crystal  symmetry  system  functional  result
SnTiH6  Fm-3m  -  rSCAN  computed band gap 0.00 eV
dimorphite (As4S3)  -  +0.5% biaxial strain parallel to (001)  DD-r2SCANH  computed smallest direct gap 3.579 eV
ZrGe2O6  P-31m  -  DFT-LDA  computed band gap 3.54 eV
In2B4PSb5  P3m1  -0.75% biaxial strain parallel to (0001)  DFT (PBEsol)  density of states within about 0.4 eV of the Fermi level 0.332 states/eV per atom